Simulation summary

Calculations on Hf on Al's site next to Si on Al's site in theta-Al2O3 (space group C2/m) (charge +1, spin 1/2, on the Al site with 4 O at a mean 1.77 Å and the Al site with 6 O at a mean 1.93 Å, about Cs symmetry, nucleus: Al with 4 O at 1.76 to 1.79 Å, 2.99 Å from the atom with the most spin, mean of 2 alike) with r2SCAN on HSE06 geometries (remark: this charge is never the stable one) yield a quadrupole coupling eQVzz/h of ²⁷Al of -4.56 MHz and a net spin on the atom (in its Voronoi cell) of 0.087 electrons. With PBEsol on HSE06 geometries, we obtain for S on N's site in wurtzite AlN (space group P63mc) (charge 0, spin 1/2, about Cs symmetry, nucleus: Al with 4 N at 1.90 to 1.93 Å, 2.66 Å from the atom with the most spin, mean of 2 alike) a quadrupole coupling eQVzz/h of ²⁷Al of 1.82 MHz and a net spin on the atom (in its Voronoi cell) of 0.094 electrons.